DFT results

formula & space group & functional & remark & result \\
\hline
rhombohedral La$_2$PtRu$_3$ & R$\bar{3}$m, no. 166 & r2SCAN meta-GGA & - & ΔH$_f$ -0.44 eV per atom \\
trigonal ordered CaAuAs$_{0.5}$Sb$_{0.5}$ & P3m1, no. 156 & HSE06 hybrid DFT & - & average volume per atom 24.0 A^3/atom \\
orthorhombic BeCd$_3$SeTe$_3$ & Pmm2, no. 25 & DFT (PBEsol) & - & hole effective mass (harmonic mean over directions) 0.196 m_0; Hill shear modulus 18.28 GPa; Hill Young's modulus E$_H$ 48.61 GPa; ν$_H$ 0.330; longitudinal sound velocity v$_l$ (polycrystalline) 3.543 km/s \\
In2Al3N3P2 & R3m & HSE06 hybrid DFT & - & computed bandgap energy 0.00 eV \\
orthorhombic S$_2$SeY$_2$ & Immm, no. 71 & WC & - & hole effective mass (harmonic mean over directions) 0.627 m_0 \\
hexagonal CsLiSe & P$\bar{6}$m2, no. 187 & MACE-MPA-0 (machine-learned potential) & without LO-TO splitting & highest Γ-point phonon frequency 322 cm⁻¹ \\
WMoRu6 & P-6m2 & HSE06 hybrid DFT & - & ΔH$_f$ -0.08 eV per atom \\
monoclinic Cu$_2$HgSSe$_2$SnTe & Cm, no. 8 & HISS & doubtful & computed bandgap energy 0.93 eV \\